First-principles data

We ran r2SCAN+rVV10 on O/Au(111) with 1.1 O atoms nm⁻² adsorbed on the originally clean surface (0.87 nm² cell) (remark: from a provisional projection) and found that its mean ICOHP of the intact Au–Au back bonds before modification, for surface Au bonded to 1 O of the added atoms is -0.68 eV and its post-modification mean ICOHP of surviving Au-Au back bonds at surface Au bonded to 1 added O is -0.58 eV.